Relaxed structures from a DFT study of RuH2(PF3)4 adsorbed on Al-terminated RuAl(100) precovered with 4.3 C2H5 per nm²

They can include metastable forms and reference structures, such as a clean host or a free molecule. Learned potentials proposed many of the starting structures, and made any amorphous part.

A slab (Al72C14F12H37P4Ru55), relaxed in rev-vdW-DF2 with the first 72 atoms held:
194
Lattice="12.6974 0 0 0 12.6974 0 0 0 32.5" pbc="T T F"
Al 0 0 6
Al 4.233 0 6
Al 8.465 0 6
Al 2.116 2.116 6
Al 6.349 2.116 6
Al 10.581 2.116 6
Al 0 4.233 6
Al 4.233 4.233 6
Al 8.465 4.233 6
Al 2.116 6.349 6
Al 6.349 6.349 6
Al 10.581 6.349 6
Al 0 8.465 6
Al 4.233 8.465 6
Al 8.465 8.465 6
Al 2.116 10.581 6
Al 6.349 10.581 6
Al 10.581 10.581 6
Ru 2.116 0 7.496
Ru 6.349 0 7.496
Ru 10.581 0 7.496
Ru 0 2.116 7.496
Ru 4.233 2.116 7.496
Ru 8.465 2.116 7.496
Ru 2.116 4.233 7.496
Ru 6.349 4.233 7.496
Ru 10.581 4.233 7.496
Ru 0 6.349 7.496
Ru 4.233 6.349 7.496
Ru 8.465 6.349 7.496
Ru 2.116 8.465 7.496
Ru 6.349 8.465 7.496
Ru 10.581 8.465 7.496
Ru 0 10.581 7.496
Ru 4.233 10.581 7.496
Ru 8.465 10.581 7.496
Al 0 0 8.993
Al 4.233 0 8.993
Al 8.465 0 8.993
Al 2.116 2.116 8.993
Al 6.349 2.116 8.993
Al 10.581 2.116 8.993
Al 0 4.233 8.993
Al 4.233 4.233 8.993
Al 8.465 4.233 8.993
Al 2.116 6.349 8.993
Al 6.349 6.349 8.993
Al 10.581 6.349 8.993
Al 0 8.465 8.993
Al 4.233 8.465 8.993
Al 8.465 8.465 8.993
Al 2.116 10.581 8.993
Al 6.349 10.581 8.993
Al 10.581 10.581 8.993
Ru 2.116 0 10.489
Ru 6.349 0 10.489
Ru 10.581 0 10.489
Ru 0 2.116 10.489
Ru 4.233 2.116 10.489
Ru 8.465 2.116 10.489
Ru 2.116 4.233 10.489
Ru 6.349 4.233 10.489
Ru 10.581 4.233 10.489
Ru 0 6.349 10.489
Ru 4.233 6.349 10.489
Ru 8.465 6.349 10.489
Ru 2.116 8.465 10.489
Ru 6.349 8.465 10.489
Ru 10.581 8.465 10.489
Ru 0 10.581 10.489
Ru 4.233 10.581 10.489
Ru 8.465 10.581 10.489
Al 10.585 6.357 11.949
Al 8.475 8.469 11.949
Al 4.231 0.017 11.992
Al 8.469 -0.001 11.963
Al 2.132 2.114 11.973
Al 6.343 2.12 11.973
Al 10.583 2.099 11.964
Al 0.001 4.224 11.982
Al 4.22 4.221 11.986
Al 8.454 4.229 11.952
Al 2.118 6.347 11.95
Al 6.344 6.341 11.951
Al 0 8.474 11.983
Al 4.229 8.467 11.957
Al 2.098 10.585 11.966
Al 6.353 10.595 11.959
Al 10.592 10.583 11.976
Al 0.005 12.687 12.004
Ru 6.327 0.046 13.537
Ru 0.001 2.112 13.519
Ru 8.44 2.116 13.492
Ru 2.102 4.234 13.508
Ru 6.303 4.211 13.533
Ru 10.597 4.231 13.497
Ru -0.001 6.342 13.493
Ru 4.236 6.327 13.501
Ru 8.459 6.351 13.478
Ru 2.087 8.465 13.5
Ru 6.351 8.464 13.515
Ru 10.622 8.49 13.524
Ru 4.236 10.607 13.505
Ru 8.493 10.578 13.495
Ru 2.122 12.695 13.514
Ru 10.614 12.654 13.549
Ru 4.282 2.13 13.565
Ru 12.655 10.569 13.575
Al 10.566 2.095 14.748
Al 8.46 4.232 14.722
Al 2.111 6.347 14.748
Al 10.585 6.361 14.729
Al 4.206 8.468 14.728
Al 8.493 8.464 14.741
Al 6.371 10.613 14.734
Al 8.468 0.001 14.753
Al 2.136 2.116 14.758
Al 6.347 6.327 14.762
Al 2.098 10.584 14.76
Al 12.691 4.226 15.034
Al 0.027 0.014 15.068
Al 4.23 0.018 15.053
Al 6.374 2.142 15.098
Al 4.174 4.239 15.07
Al 0.018 8.441 15.08
Al 10.569 10.564 15.091
H 1.8 1.509 17.035
H 11.346 2.233 17.016
C 12.441 4.142 17.041
H 2.166 5.794 16.984
C 0.127 0.038 17.093
C 6.585 2.418 17.092
C 3.936 4.477 17.071
H 0.278 6.96 17.112
C 0.076 8.045 17.064
C 10.298 10.366 17.086
C 4.283 12.492 17.058
H 6.847 3.491 17.198
H 10.309 3.671 17.177
H 9.911 9.335 17.224
H 3.883 10.352 17.212
H 2.422 11.345 17.173
H 3.704 6.642 17.309
H 8.354 11.349 17.251
H 8.614 1.641 17.374
H 12.273 5.157 17.438
H 0.372 11.699 17.377
H 5.339 12.368 17.361
H 11.808 0.197 17.492
H 3.945 0.726 17.545
C 11.281 3.246 17.475
H 3.444 3.566 17.465
H 0.684 3.796 17.504
C 3.15 5.708 17.508
H 11.752 8.157 17.469
H 5.603 2.315 17.583
H 4.928 4.503 17.552
H 2.103 8.704 17.569
H 11.269 10.382 17.609
C 3.461 11.31 17.556
F 9.721 6.069 17.727
C 9.347 11.358 17.74
H 9.728 12.389 17.673
H 7.329 0.51 17.84
C 1.106 1.008 17.76
C 7.613 1.573 17.837
F 6.269 9.699 17.763
C 1.076 8.764 17.97
H 0.836 9.833 18.077
H 0.595 1.825 18.284
H 7.036 6.931 18.34
H 1.77 0.518 18.487
H 11.229 3.059 18.563
H 2.879 5.713 18.58
H 8.607 8.465 18.731
H 3.367 11.247 18.656
H 9.165 11.162 18.814
H 7.733 1.872 18.894
H 1.107 8.339 18.989
F 4.642 8.627 19.13
P 9.205 6.032 19.215
P 6.147 9.08 19.206
F 8.814 4.509 19.28
Ru 7.675 7.553 19.74
F 10.602 5.95 19.928
F 5.953 10.42 20.002
F 5.503 5.083 20.26
P 6.335 6.207 20.979
F 10.338 8.721 21.29
P 8.772 8.617 21.403
F 8.464 10.14 21.659
F 5.167 6.844 21.826
F 6.979 5.319 22.112
F 8.69 8.119 22.898

A slab (Al72C14F12H37P4Ru55), relaxed in rev-vdW-DF2 with the first 72 atoms held:
194
Lattice="12.6974 0 0 0 12.6974 0 0 0 32.5" pbc="T T F"
Al 0 0 6
Al 4.233 0 6
Al 8.465 0 6
Al 2.116 2.116 6
Al 6.349 2.116 6
Al 10.581 2.116 6
Al 0 4.233 6
Al 4.233 4.233 6
Al 8.465 4.233 6
Al 2.116 6.349 6
Al 6.349 6.349 6
Al 10.581 6.349 6
Al 0 8.465 6
Al 4.233 8.465 6
Al 8.465 8.465 6
Al 2.116 10.581 6
Al 6.349 10.581 6
Al 10.581 10.581 6
Ru 2.116 0 7.496
Ru 6.349 0 7.496
Ru 10.581 0 7.496
Ru 0 2.116 7.496
Ru 4.233 2.116 7.496
Ru 8.465 2.116 7.496
Ru 2.116 4.233 7.496
Ru 6.349 4.233 7.496
Ru 10.581 4.233 7.496
Ru 0 6.349 7.496
Ru 4.233 6.349 7.496
Ru 8.465 6.349 7.496
Ru 2.116 8.465 7.496
Ru 6.349 8.465 7.496
Ru 10.581 8.465 7.496
Ru 0 10.581 7.496
Ru 4.233 10.581 7.496
Ru 8.465 10.581 7.496
Al 0 0 8.993
Al 4.233 0 8.993
Al 8.465 0 8.993
Al 2.116 2.116 8.993
Al 6.349 2.116 8.993
Al 10.581 2.116 8.993
Al 0 4.233 8.993
Al 4.233 4.233 8.993
Al 8.465 4.233 8.993
Al 2.116 6.349 8.993
Al 6.349 6.349 8.993
Al 10.581 6.349 8.993
Al 0 8.465 8.993
Al 4.233 8.465 8.993
Al 8.465 8.465 8.993
Al 2.116 10.581 8.993
Al 6.349 10.581 8.993
Al 10.581 10.581 8.993
Ru 2.116 0 10.489
Ru 6.349 0 10.489
Ru 10.581 0 10.489
Ru 0 2.116 10.489
Ru 4.233 2.116 10.489
Ru 8.465 2.116 10.489
Ru 2.116 4.233 10.489
Ru 6.349 4.233 10.489
Ru 10.581 4.233 10.489
Ru 0 6.349 10.489
Ru 4.233 6.349 10.489
Ru 8.465 6.349 10.489
Ru 2.116 8.465 10.489
Ru 6.349 8.465 10.489
Ru 10.581 8.465 10.489
Ru 0 10.581 10.489
Ru 4.233 10.581 10.489
Ru 8.465 10.581 10.489
Al 0.002 4.237 11.947
Al 4.233 0 11.954
Al 8.465 0.001 11.953
Al 2.127 2.115 11.981
Al 6.343 2.125 11.982
Al 10.578 2.111 11.962
Al 4.237 4.234 11.958
Al 8.46 4.234 11.956
Al 6.349 6.339 11.989
Al 2.116 6.357 12.001
Al 10.579 6.359 11.988
Al 0.005 8.466 11.966
Al 4.225 8.463 11.958
Al 8.47 8.463 11.957
Al 2.106 10.578 11.994
Al 6.349 10.583 11.964
Al 10.589 10.571 11.984
Al -0.001 12.692 11.954
Ru 2.119 0.011 13.508
Ru 6.351 0.029 13.512
Ru 0.028 2.114 13.495
Ru 4.233 2.113 13.515
Ru 8.437 2.115 13.518
Ru 2.116 4.225 13.495
Ru 6.353 4.233 13.52
Ru 10.58 4.256 13.489
Ru 8.463 6.347 13.524
Ru 12.695 6.35 13.514
Ru 4.234 6.354 13.515
Ru 6.349 8.439 13.499
Ru 2.12 8.469 13.546
Ru 10.582 8.459 13.525
Ru 4.201 10.58 13.507
Ru 8.494 10.585 13.512
Ru 12.695 10.583 13.521
Ru 10.577 12.668 13.516
Al 0.003 0.002 14.748
Al 10.585 2.12 14.72
Al 0.001 4.232 14.737
Al 4.231 4.235 14.739
Al 6.346 10.58 14.719
Al 8.463 0 14.773
Al 8.469 4.232 14.764
Al 0.002 8.463 14.765
Al 4.235 8.466 14.773
Al 8.462 8.463 14.758
Al 4.233 12.695 14.757
Al 2.119 6.319 15.034
Al 6.347 6.333 15.049
Al 10.579 6.349 15.048
Al 2.137 2.125 15.052
Al 6.326 2.139 15.057
Al 2.088 10.609 15.057
Al 10.604 10.555 15.061
C 2.021 6.147 17.045
C 6.413 2.088 17.075
C 2.119 2.186 17.071
H 8.841 4.703 17.12
C 10.487 6.172 17.059
C 6.243 6.45 17.066
C 10.555 10.472 17.079
C 2.07 10.961 17.051
H 8.189 0.802 17.246
H 4.566 7.869 17.163
H 1.43 11.856 17.19
H 3.988 12.032 17.206
H 1.331 5.308 17.265
H 8.908 9.025 17.263
H 6.881 3.031 17.42
H 0.166 3.126 17.44
H 2.707 3.071 17.383
H 10.454 4 17.378
H 5.698 5.561 17.439
H 3.004 5.821 17.44
H 0.619 7.808 17.366
H 6.167 8.621 17.365
H 11.373 9.801 17.405
H 2.682 1.314 17.452
H 0.124 1.358 17.478
H 5.382 2.111 17.475
H 11.508 6.252 17.474
H 7.261 6.371 17.49
H 9.943 7.047 17.459
H 8.415 10.711 17.501
H 10.815 11.467 17.489
H 6.645 12.641 17.466
C 9.839 4.892 17.587
C 5.579 7.717 17.604
H 1.542 10.154 17.585
C 7.164 0.897 17.672
C 0.746 2.233 17.746
H 2.309 8.204 17.721
C 9.236 9.998 17.692
H 4.079 10.329 17.673
C 3.424 11.216 17.713
C 1.563 7.397 17.784
H 9.645 4.911 18.674
H 5.42 7.707 18.696
H 7.302 0.962 18.765
H 0.806 2.258 18.848
H 9.288 9.838 18.783
H 3.343 11.523 18.771
H 1.364 7.222 18.857
F 11.361 7.979 19.776
F 12.242 5.147 19.882
F 0.221 9.76 20.049
F 1.818 4.584 20.332
F 3.724 6.775 20.463
F 3.145 9.085 20.506
P 12.283 8.591 20.897
P 0.6 5.28 21.041
P 2.93 7.785 21.377
F 11.179 9.438 21.638
F 0.124 4.063 21.908
Ru 0.879 7.206 22.143
F 4.066 8.049 22.436
H 12.179 6.663 22.831
H 1.64 6.134 23.139
P 0.883 8.362 24.048
F 12.586 9.562 24.262
F 2.197 9.056 24.564
F 0.535 7.554 25.345

A slab (Al72C14F12H37P4Ru55), relaxed in rev-vdW-DF2 with the first 72 atoms held:
194
Lattice="12.6974 0 0 0 12.6974 0 0 0 32.5" pbc="T T F"
Al 0 0 6
Al 4.233 0 6
Al 8.465 0 6
Al 2.116 2.116 6
Al 6.349 2.116 6
Al 10.581 2.116 6
Al 0 4.233 6
Al 4.233 4.233 6
Al 8.465 4.233 6
Al 2.116 6.349 6
Al 6.349 6.349 6
Al 10.581 6.349 6
Al 0 8.465 6
Al 4.233 8.465 6
Al 8.465 8.465 6
Al 2.116 10.581 6
Al 6.349 10.581 6
Al 10.581 10.581 6
Ru 2.116 0 7.496
Ru 6.349 0 7.496
Ru 10.581 0 7.496
Ru 0 2.116 7.496
Ru 4.233 2.116 7.496
Ru 8.465 2.116 7.496
Ru 2.116 4.233 7.496
Ru 6.349 4.233 7.496
Ru 10.581 4.233 7.496
Ru 0 6.349 7.496
Ru 4.233 6.349 7.496
Ru 8.465 6.349 7.496
Ru 2.116 8.465 7.496
Ru 6.349 8.465 7.496
Ru 10.581 8.465 7.496
Ru 0 10.581 7.496
Ru 4.233 10.581 7.496
Ru 8.465 10.581 7.496
Al 0 0 8.993
Al 4.233 0 8.993
Al 8.465 0 8.993
Al 2.116 2.116 8.993
Al 6.349 2.116 8.993
Al 10.581 2.116 8.993
Al 0 4.233 8.993
Al 4.233 4.233 8.993
Al 8.465 4.233 8.993
Al 2.116 6.349 8.993
Al 6.349 6.349 8.993
Al 10.581 6.349 8.993
Al 0 8.465 8.993
Al 4.233 8.465 8.993
Al 8.465 8.465 8.993
Al 2.116 10.581 8.993
Al 6.349 10.581 8.993
Al 10.581 10.581 8.993
Ru 2.116 0 10.489
Ru 6.349 0 10.489
Ru 10.581 0 10.489
Ru 0 2.116 10.489
Ru 4.233 2.116 10.489
Ru 8.465 2.116 10.489
Ru 2.116 4.233 10.489
Ru 6.349 4.233 10.489
Ru 10.581 4.233 10.489
Ru 0 6.349 10.489
Ru 4.233 6.349 10.489
Ru 8.465 6.349 10.489
Ru 2.116 8.465 10.489
Ru 6.349 8.465 10.489
Ru 10.581 8.465 10.489
Ru 0 10.581 10.489
Ru 4.233 10.581 10.489
Ru 8.465 10.581 10.489
Al 8.468 4.226 11.943
Al 6.345 6.343 11.946
Al 8.48 8.471 11.947
Al 4.231 0 11.966
Al 8.472 0.007 11.965
Al 2.112 2.122 11.984
Al 6.345 2.1 11.981
Al 10.581 2.105 12.001
Al 0.002 4.234 11.967
Al 4.23 4.238 11.951
Al 2.103 6.36 11.996
Al 10.601 6.353 11.98
Al 0.019 8.475 12.001
Al 4.214 8.469 11.963
Al 2.097 10.573 11.994
Al 6.348 10.595 11.96
Al 10.586 10.576 12
Al 12.691 12.682 11.981
Ru 2.088 0.023 13.504
Ru 6.349 0.008 13.542
Ru 0.001 2.082 13.522
Ru 4.229 2.111 13.499
Ru 8.45 2.12 13.499
Ru 2.115 4.234 13.488
Ru 6.346 4.208 13.484
Ru 10.587 4.239 13.483
Ru 8.494 6.35 13.467
Ru 4.217 6.373 13.502
Ru 12.689 6.378 13.547
Ru 6.344 8.47 13.474
Ru 10.617 8.45 13.522
Ru 4.234 10.58 13.482
Ru 8.464 10.588 13.487
Ru 10.602 12.681 13.537
Ru 2.115 8.455 13.565
Ru 12.667 10.575 13.567
Al 4.228 4.236 14.74
Al 8.471 4.233 14.735
Al 6.361 6.338 14.704
Al 8.478 8.46 14.716
Al 4.214 0.009 14.801
Al 8.483 0.02 14.776
Al 0.003 4.226 14.761
Al 6.332 10.565 14.833
Al 4.242 8.488 14.867
Al 2.135 10.608 14.864
Al 2.124 2.138 15.034
Al 6.327 2.126 15.049
Al 10.577 2.136 15.006
Al 2.122 6.322 15.038
Al 12.691 12.677 14.996
Al 10.582 6.319 15.079
Al 0.02 8.481 15.06
Al 10.542 10.555 15.098
F 4.147 12.48 16.706
F 12.632 12.555 16.7
H 6.004 10.179 16.797
H 8.516 0.935 16.915
H 4.368 8.517 16.887
H 8.845 10.898 16.915
C 2.11 2.118 17.049
C 10.353 2.144 16.996
H 0.52 3.673 17.033
H 3.738 4.384 16.964
H 9.155 5.511 16.973
C 10.08 6.125 17.04
C 2.429 6.162 17.024
C 12.599 8.334 17.045
H 9.416 9.253 16.955
C 9.78 10.309 16.994
C 6.178 2.287 17.056
P 3.276 10.963 17.143
H 4.595 5.933 17.179
H 1.872 1.08 17.315
H 5.101 2.317 17.297
H 9.962 3.124 17.314
H 6.48 4.442 17.311
F 7.064 7.137 17.35
H 0.19 7.304 17.296
H 11.532 8.407 17.3
H 9.995 0.061 17.41
H 3.133 2.296 17.417
C 3.672 5.393 17.447
H 9.707 7.109 17.386
H 2.495 7.185 17.421
C 9.469 1.016 17.495
H 6.541 1.355 17.52
H 11.347 2.039 17.454
H 7.96 3.487 17.507
H 1.537 5.718 17.493
C 1.12 3.049 17.745
C 6.873 3.487 17.701
H 1.784 9.17 17.689
H 0.45 10.357 17.681
H 11.496 4.618 17.783
C 0.701 9.308 17.893
C 10.973 5.52 18.128
Ru 4.988 9.626 18.061
H 0.375 2.497 18.336
F 2.508 11.742 18.316
H 1.606 3.773 18.415
C 10.408 10.553 18.377
H 11.16 11.355 18.359
H 9.14 1.125 18.544
H 3.724 5.172 18.529
H 11.738 6.232 18.468
P 6.532 8.057 18.534
F 7.188 11.966 18.688
H 6.754 3.518 18.799
H 10.908 9.653 18.757
H 10.389 5.227 19.018
H 0.573 9.152 18.979
F 7.929 8.444 19.146
H 9.644 10.83 19.121
P 5.906 11.267 19.27
F 6.176 6.887 19.529
F 5.082 12.554 19.632
F 2.878 7.642 19.83
P 3.727 8.965 19.821
F 2.663 9.939 20.443
F 6.468 10.949 20.707
F 4.547 8.689 21.142

A slab (Al72C14F12H37P4Ru55), relaxed in rev-vdW-DF2 with the first 72 atoms held:
194
Lattice="12.6974 0 0 0 12.6974 0 0 0 32.5" pbc="T T F"
Al 0 0 6
Al 4.233 0 6
Al 8.465 0 6
Al 2.116 2.116 6
Al 6.349 2.116 6
Al 10.581 2.116 6
Al 0 4.233 6
Al 4.233 4.233 6
Al 8.465 4.233 6
Al 2.116 6.349 6
Al 6.349 6.349 6
Al 10.581 6.349 6
Al 0 8.465 6
Al 4.233 8.465 6
Al 8.465 8.465 6
Al 2.116 10.581 6
Al 6.349 10.581 6
Al 10.581 10.581 6
Ru 2.116 0 7.496
Ru 6.349 0 7.496
Ru 10.581 0 7.496
Ru 0 2.116 7.496
Ru 4.233 2.116 7.496
Ru 8.465 2.116 7.496
Ru 2.116 4.233 7.496
Ru 6.349 4.233 7.496
Ru 10.581 4.233 7.496
Ru 0 6.349 7.496
Ru 4.233 6.349 7.496
Ru 8.465 6.349 7.496
Ru 2.116 8.465 7.496
Ru 6.349 8.465 7.496
Ru 10.581 8.465 7.496
Ru 0 10.581 7.496
Ru 4.233 10.581 7.496
Ru 8.465 10.581 7.496
Al 0 0 8.993
Al 4.233 0 8.993
Al 8.465 0 8.993
Al 2.116 2.116 8.993
Al 6.349 2.116 8.993
Al 10.581 2.116 8.993
Al 0 4.233 8.993
Al 4.233 4.233 8.993
Al 8.465 4.233 8.993
Al 2.116 6.349 8.993
Al 6.349 6.349 8.993
Al 10.581 6.349 8.993
Al 0 8.465 8.993
Al 4.233 8.465 8.993
Al 8.465 8.465 8.993
Al 2.116 10.581 8.993
Al 6.349 10.581 8.993
Al 10.581 10.581 8.993
Ru 2.116 0 10.489
Ru 6.349 0 10.489
Ru 10.581 0 10.489
Ru 0 2.116 10.489
Ru 4.233 2.116 10.489
Ru 8.465 2.116 10.489
Ru 2.116 4.233 10.489
Ru 6.349 4.233 10.489
Ru 10.581 4.233 10.489
Ru 0 6.349 10.489
Ru 4.233 6.349 10.489
Ru 8.465 6.349 10.489
Ru 2.116 8.465 10.489
Ru 6.349 8.465 10.489
Ru 10.581 8.465 10.489
Ru 0 10.581 10.489
Ru 4.233 10.581 10.489
Ru 8.465 10.581 10.489
Al 0.002 4.239 11.947
Al 4.233 0 11.954
Al 8.465 0.002 11.954
Al 2.128 2.114 11.981
Al 6.345 2.125 11.982
Al 10.577 2.112 11.962
Al 4.237 4.234 11.958
Al 8.461 4.234 11.957
Al 6.348 6.34 11.99
Al 2.115 6.358 12.001
Al 10.578 6.359 11.989
Al 0.005 8.466 11.967
Al 4.225 8.462 11.958
Al 8.469 8.463 11.958
Al 2.107 10.575 11.993
Al 6.349 10.583 11.964
Al 10.59 10.571 11.984
Al -0.001 12.692 11.953
Ru 2.119 0.006 13.507
Ru 6.351 0.029 13.513
Ru 0.028 2.115 13.491
Ru 4.237 2.114 13.513
Ru 8.437 2.116 13.52
Ru 2.117 4.228 13.495
Ru 6.353 4.233 13.52
Ru 10.579 4.257 13.492
Ru 8.462 6.347 13.524
Ru 4.229 6.353 13.515
Ru 12.694 6.351 13.515
Ru 6.348 8.439 13.502
Ru 2.119 8.466 13.547
Ru 10.582 8.461 13.524
Ru 0 10.581 13.521
Ru 4.203 10.579 13.505
Ru 8.494 10.585 13.512
Ru 10.577 12.669 13.515
Al 0.003 0.002 14.745
Al 10.585 2.12 14.72
Al 0.001 4.232 14.735
Al 4.23 4.235 14.739
Al 6.347 10.58 14.72
Al 8.464 0 14.774
Al 8.468 4.233 14.767
Al 0.002 8.463 14.767
Al 4.234 8.465 14.775
Al 8.462 8.463 14.758
Al 4.233 12.695 14.755
Al 2.143 2.119 15.033
Al 2.114 6.323 15.049
Al 6.344 6.333 15.048
Al 10.579 6.356 15.049
Al 6.328 2.139 15.06
Al 2.093 10.605 15.057
Al 10.607 10.556 15.059
C 2.092 2.128 17.051
C 6.409 2.094 17.079
H 8.768 4.766 17.073
C 1.995 6.093 17.056
C 10.452 6.191 17.061
C 6.205 6.434 17.066
H 4.493 7.817 17.107
C 10.579 10.495 17.077
C 2.109 10.918 17.057
H 1.296 5.247 17.223
H 1.431 11.775 17.238
H 3.986 12.068 17.179
H 8.184 0.812 17.276
H 0.172 1.094 17.341
H 8.899 9.095 17.315
H 2.725 1.302 17.425
H 0.045 2.859 17.372
H 6.88 3.035 17.423
H 2.574 3.057 17.409
H 10.359 4.021 17.356
H 5.688 5.52 17.416
H 2.968 5.73 17.442
H 9.918 7.079 17.447
H 6.066 8.59 17.429
H 11.384 9.807 17.404
H 5.376 2.123 17.476
H 11.465 6.245 17.499
H 7.215 6.389 17.511
H 0.61 7.749 17.465
H 8.45 10.796 17.516
H 10.872 11.489 17.466
H 6.639 12.646 17.465
C 9.761 4.924 17.562
C 5.483 7.669 17.602
H 1.639 10.07 17.581
H 4.157 10.363 17.617
C 7.152 0.901 17.684
C 0.7 2.015 17.662
C 9.256 10.069 17.716
C 3.467 11.221 17.688
C 1.537 7.298 17.875
H 2.297 8.095 17.873
H 9.54 4.932 18.644
H 5.255 7.62 18.682
H 7.27 0.963 18.78
H 0.713 1.991 18.765
H 9.32 9.94 18.811
H 3.403 11.513 18.75
H 1.322 7.053 18.93
F 10.446 2.001 19.066
F 12.201 4.503 19.61
F 0.93 12.258 20.143
F 10.667 12.552 20.069
F 1.754 4.091 20.276
P 10.68 1.369 20.493
F 2.596 1.157 20.73
P 0.296 3.964 20.862
F 9.205 1.468 21.017
P 1.212 0.626 21.271
F 0.287 5.296 21.704
Ru 12.276 2.075 21.891
F 1.774 12.334 22.362
H 11.036 2.998 22.457
H 11.561 0.845 22.727
P 0.296 2.526 23.951
F 0.833 3.957 24.323
F 1.446 1.671 24.6
F 11.935 2.382 25.098

A slab (Al72C14F12H37P4Ru55), relaxed in rev-vdW-DF2 with the first 72 atoms held:
194
Lattice="12.6974 0 0 0 12.6974 0 0 0 32.5" pbc="T T F"
Al 0 0 6
Al 4.233 0 6
Al 8.465 0 6
Al 2.116 2.116 6
Al 6.349 2.116 6
Al 10.581 2.116 6
Al 0 4.233 6
Al 4.233 4.233 6
Al 8.465 4.233 6
Al 2.116 6.349 6
Al 6.349 6.349 6
Al 10.581 6.349 6
Al 0 8.465 6
Al 4.233 8.465 6
Al 8.465 8.465 6
Al 2.116 10.581 6
Al 6.349 10.581 6
Al 10.581 10.581 6
Ru 2.116 0 7.496
Ru 6.349 0 7.496
Ru 10.581 0 7.496
Ru 0 2.116 7.496
Ru 4.233 2.116 7.496
Ru 8.465 2.116 7.496
Ru 2.116 4.233 7.496
Ru 6.349 4.233 7.496
Ru 10.581 4.233 7.496
Ru 0 6.349 7.496
Ru 4.233 6.349 7.496
Ru 8.465 6.349 7.496
Ru 2.116 8.465 7.496
Ru 6.349 8.465 7.496
Ru 10.581 8.465 7.496
Ru 0 10.581 7.496
Ru 4.233 10.581 7.496
Ru 8.465 10.581 7.496
Al 0 0 8.993
Al 4.233 0 8.993
Al 8.465 0 8.993
Al 2.116 2.116 8.993
Al 6.349 2.116 8.993
Al 10.581 2.116 8.993
Al 0 4.233 8.993
Al 4.233 4.233 8.993
Al 8.465 4.233 8.993
Al 2.116 6.349 8.993
Al 6.349 6.349 8.993
Al 10.581 6.349 8.993
Al 0 8.465 8.993
Al 4.233 8.465 8.993
Al 8.465 8.465 8.993
Al 2.116 10.581 8.993
Al 6.349 10.581 8.993
Al 10.581 10.581 8.993
Ru 2.116 0 10.489
Ru 6.349 0 10.489
Ru 10.581 0 10.489
Ru 0 2.116 10.489
Ru 4.233 2.116 10.489
Ru 8.465 2.116 10.489
Ru 2.116 4.233 10.489
Ru 6.349 4.233 10.489
Ru 10.581 4.233 10.489
Ru 0 6.349 10.489
Ru 4.233 6.349 10.489
Ru 8.465 6.349 10.489
Ru 2.116 8.465 10.489
Ru 6.349 8.465 10.489
Ru 10.581 8.465 10.489
Ru 0 10.581 10.489
Ru 4.233 10.581 10.489
Ru 8.465 10.581 10.489
Al 0.001 4.238 11.949
Al 4.233 -0.001 11.952
Al 8.466 0.002 11.954
Al 2.125 2.117 11.98
Al 6.346 2.125 11.981
Al 10.577 2.111 11.964
Al 4.236 4.234 11.956
Al 8.462 4.234 11.958
Al 6.352 6.34 11.989
Al 2.115 6.359 12.001
Al 10.58 6.357 11.989
Al 0.005 8.466 11.968
Al 4.225 8.462 11.957
Al 8.47 8.461 11.958
Al 2.104 10.578 11.993
Al 6.348 10.583 11.963
Al 10.59 10.57 11.985
Al 12.695 12.691 11.955
Ru 2.119 0.011 13.506
Ru 6.35 0.029 13.51
Ru 0.027 2.113 13.493
Ru 4.233 2.113 13.507
Ru 8.437 2.114 13.523
Ru 2.115 4.231 13.495
Ru 6.353 4.234 13.518
Ru 10.581 4.256 13.494
Ru -0.001 6.349 13.518
Ru 8.466 6.346 13.529
Ru 4.233 6.354 13.511
Ru 6.349 8.438 13.5
Ru 2.12 8.47 13.546
Ru 10.582 8.455 13.525
Ru 4.201 10.58 13.503
Ru 8.493 10.584 13.508
Ru 12.695 10.582 13.525
Ru 10.576 12.666 13.521
Al 10.585 2.119 14.724
Al 0.002 4.23 14.741
Al 4.229 4.235 14.733
Al 6.346 10.58 14.716
Al 0.004 0.003 14.75
Al 8.468 4.232 14.766
Al 0.003 8.462 14.768
Al 4.236 8.466 14.772
Al 8.461 8.463 14.759
Al 4.232 12.696 14.753
Al 8.46 12.695 14.773
Al 2.141 2.126 15.038
Al 2.122 6.328 15.047
Al 6.348 6.334 15.048
Al 6.321 2.142 15.053
Al 10.583 6.348 15.06
Al 10.6 10.548 15.054
Al 2.089 10.612 15.054
C 6.352 2.108 17.07
C 2.104 2.255 17.053
C 2.067 6.149 17.057
C 10.522 6.163 17.077
C 6.227 6.436 17.066
H 4.545 7.854 17.123
H 8.854 8.956 17.128
C 10.51 10.403 17.072
C 2.124 10.964 17.05
H 3.974 12.156 17.13
H 0.238 3.407 17.232
H 8.861 4.714 17.168
H 1.449 11.827 17.229
H 8.02 0.702 17.32
H 2.797 3.067 17.345
H 1.395 5.299 17.279
H 5.315 2.218 17.441
H 6.886 3.012 17.421
H 10.47 3.986 17.368
H 5.694 5.533 17.421
H 3.063 5.823 17.416
H 6.134 8.595 17.432
H 11.326 9.728 17.394
H 2.532 1.333 17.489
H 0.039 1.671 17.496
H 11.553 6.233 17.472
H 7.241 6.368 17.5
H 9.992 7.04 17.493
H 0.667 7.796 17.457
H 4.206 10.441 17.504
H 8.363 10.626 17.466
H 10.752 11.39 17.508
H 6.417 12.648 17.464
C 9.873 4.883 17.607
C 5.535 7.685 17.61
C 9.178 9.9 17.628
H 1.669 10.126 17.601
C 3.5 11.279 17.633
C 6.987 0.866 17.698
C 0.732 2.513 17.671
H 2.358 8.181 17.807
C 1.613 7.371 17.853
F 10.384 1.148 18.634
H 9.713 4.888 18.7
H 5.316 7.64 18.692
H 9.202 9.66 18.704
H 3.487 11.538 18.705
H 7.071 0.924 18.797
H 0.765 2.688 18.76
H 1.43 7.154 18.92
H 0.073 12.51 19.435
F 0.043 9.537 19.83
F 9.151 12.236 19.885
P 10.345 0.545 20.086
F 2.588 0.914 20.281
H 12.508 1.531 20.801
F 9.543 1.708 20.78
F 10.629 9.699 20.919
P 12.06 10.357 20.988
Ru 12.275 12.607 21.003
F 2.674 11.425 21.206
P 1.783 0.024 21.288
F 12.628 9.521 22.202
F 2.363 0.619 22.625
P 11.655 0.228 23.154
F 10.19 12.544 23.604
F 11.7 1.679 23.765
F 12.44 12.18 24.302
